Calculated properties

At the DFT-r2SCAN level, ZrInAl (space group I41/amd) shows an energy of formation of -0.47 eV/atom.

At the DFT-r2SCAN level, CuPt-ordered Ga0.5Al0.5As shows an energy of formation of -0.54 eV/atom.

According to DFT-r2SCAN, calcium titanium oxide (Ca2TiO4) (space group Pbam, No. 55) has an energy of formation of -3.34 eV/atom.

According to DFT-r2SCAN, spinel cadmium gallate (space group Fd-3m, No. 227) has an energy of formation of -1.85 eV/atom. In the lab, it shows a formation enthalpy of -324.1 kcal/mol (298 K).

According to DFT-r2SCAN, Sc5SbSe4 (space group Immm, No. 71) has an energy of formation of -1.66 eV/atom.

At the DFT-r2SCAN level, NdPdCd intermetallic (space group P-62m, No. 189) shows an energy of formation of -0.72 eV/atom.

According to r2SCAN+rVV10, Y2O2Te (yttrium oxytelluride) (space group I4/mmm, No. 139) has an energy of formation of -3.30 eV/atom.

At the DFT-r2SCAN level, PrPt4In intermetallic (space group F-43m, No. 216) shows an energy of formation of -0.86 eV/atom.

According to r2SCAN+U, barium yttrium manganese oxide (Ba5Y8Mn4O21) (space group I4/m, No. 87) has an energy of formation of -3.28 eV/atom.

At the DFT-r2SCAN level, Ta2N (ditantalum nitride) (space group P4_2/mnm, No. 136) shows an energy of formation of -0.88 eV/atom. In the lab, Ta2N (phase not stated) shows a formation enthalpy of -65 kcal/mol (298 K).

At the r2SCANh level, Cu8TlAl27As18Se18 (space group P-4m2) shows an energy of formation of -0.70 eV/atom.

According to DFT-r2SCAN, Y7Al24WO48 (space group C2) has an energy of formation of -3.35 eV/atom.

At the DFT-r2SCAN level, ordered Mg0.75Hg0.25O (space group Pmn2_1, No. 31) shows an energy of formation of -2.20 eV/atom.

At the DFT-r2SCAN level, Ta2OsAl3 intermetallic (space group P6_3/mmc, No. 194) shows an energy of formation of -0.47 eV/atom.

According to DFT-r2SCAN, NbSi (space group Pnma) has an energy of formation of -0.59 eV/atom.

At the DFT-HSE06 level, CuAu-ordered CuInTe2 (space group P-4m2) shows an energy of formation of -0.43 eV/atom. In experiments on CuInTe2 (I-42d), the formation enthalpy is -107.1 kJ/mol, or -0.2775 eV/atom.